DFT results

## amorphous 1:4:1 indium-gallium-zinc oxide, Zn atom (bonded to 5 O; 3.77 Å from the defect) at interstitial H (charge -1; as H on metal; nearest metals Ga at 1.6 Å, Zn at 2.5 Å, Ga at 2.7 Å, In at 2.9 Å and In at 3.3 Å)
LAK on r²SCAN geometries results
remark: such values missed their lab check; a learned potential made the glass; usually not the lowest form at this charge
quadrupole coupling C_Q of ⁶⁷Zn: 24.9 MHz

## removal of AsH$_3$ from gaseous BH(AsH$_3$) to leave BH
CCSD(T)//ωB97X-D3(BJ) results
remark: not checked against measurements; a ground state's spin is unsure; a species has a lower, rearranged form; the neutral has a lower form
bond dissociation energy at 0 K: 0.18 eV

## Al$_8$Mo$_3$ (C2/m, #12), V_Al-V_Mo divacancy, unit cell angle β = 101°
PBEsol results
remark: not checked against measurements
binding energy (positive if they attract) (Al vacancy and Mo vacancy): 0.79 eV

## elementary step *Si$_2$H$_6$ + *F → *SiH$_3$SiH$_2$ + *HF on the Si-terminated (011) surface of IrSi (b < a < c setting)
optB88-vdW//rev-vdW-DF2 results
remark: not checked against measurements; an adsorbate has partly split
reaction energy (each species adsorbed separately): -0.14 eV

## zinc-blende BAs, Mg incorporated on the B sublattice (Mg$_{B}$), -1 charge state, 1 × 10²⁰ defects per cm³, excluding phonon scattering by free carriers
r²SCAN + T-matrix and Boltzmann transport results
remark: this method missed its lab check on dopants that give free carriers
lattice thermal conductivity at 300 K (free paths limited by boundaries to 20 nm): 17.0 W/(m K)
lattice thermal conductivity at 300 K (free paths limited by boundaries to 100 nm): 41.0 W/(m K)
lattice thermal conductivity at 300 K (free paths limited by boundaries to 1000 nm): 73.8 W/(m K)

## Zr at the Cu(111)/Ru(0001) coincidence interface, substituting on the most compressed Cu site, one solute atom per 0.72 nm², matched at 13:12 surface cells, rotated by 16.1°, Ru strained by -2.7% and -2.7%
r2SCAN results
remark: not checked against measurements; an idealized interface, with no sites tried inside the Ru
segregation energy from a substitutional site in bulk Cu (negative if bound): -0.05 eV

## ZnCl2 adsorbed on Co(0001)
RPBE//rev-vdW-DF2 results
remark: the same calculation in rev-vdW-DF2 missed its lab check; some starts fell apart, so it may be short-lived
adsorption energy (negative if bound): -0.51 eV
formation energy (against Zn(s), HCl(g) and H2(g)): -1.56 eV

## (100)-oriented Si$_{0.5}$Ge$_{0.5}$ in the 2×1 dimer reconstruction with one chemisorbed H at every dimer atom, N atom (bonded to 3 C; one of 2 alike) of intact adsorbed 1,3-dimethylimidazol-2-ylidene, θ = 0.82 nm⁻²
HSE06 ΔSCF on r²SCAN+rVV10 geometries results
remark: not checked against measurements; one random arrangement of the alloy; at best metastable, as a reacted form is lower; a bond of the surface opens; less sure, as electrons probably drifted into a level that the hole pulls down
core-level N 1s binding-energy shift (relative to N bonded to 3 C in gaseous IMe): 0.80 eV

## H_i in a-In-Zn-O (In:Zn = 2:1), realization no. 4 of the 168-atom cell
DD-PBE0 results
remark: a learned potential made the glass; not checked against measurements
transition level below conduction band (+1/-1, between each charge's most stable site, counting only the hydride at -1): -0.88 eV
transition level below conduction band (+1/-1, between each charge's most stable site): -0.66 eV

## Cl-terminated Si(100)-(2×1) (one Cl per dimer atom), etch step (*Si)2(*SiCl)SnCl + HCl(g) → (*Si)2SnCl2 + *SiHCl (HCl breaking the Sn-Si dimer bond; Sn in place of the reacting Si atom), cell area 1.18 nm²
r²SCAN+rVV10 results
zero-point correction to the activation barrier (from the adsorbed state): -0.06 eV
zero-point correction to the transition-state energy (relative to the separated reactants): -0.03 eV
zero-point correction to the adsorption energy before reaction: 0.03 eV
zero-point correction to the reaction energy (from the separated reactants to the product): 0.06 eV

## Cu$_2$O (Pn-3m, #224), Mg incorporated on the Cu sublattice (Mg$_{Cu}$), in the q = +1 charge state
r2SCAN results
Bader charge of Cu (one atom 3.4 Å from the defect's centre, the higher in value of 2 sorts there): 0.56 e
Bader charge of Cu (one atom 3.6 Å from the defect's centre): 0.57 e
Bader charge of Cu (one atom 4.3 Å from the defect's centre): 0.54 e
Bader charge of Cu (one atom 4.4 Å from the defect's centre): 0.55 e
Bader charge of Cu (mean over 2 atoms 4.7 Å from the defect's centre): 0.56 e
Bader charge of Cu (one atom 5.7 Å from the defect's centre): 0.58 e

## gas-phase dissociation HNMe2 → NHMe + CH3, parent molecule: dimethylamine
ωB97M-V//ωB97X-D3(BJ) results
remark: not checked against measurements
bond dissociation energy at 0 K: 3.43 eV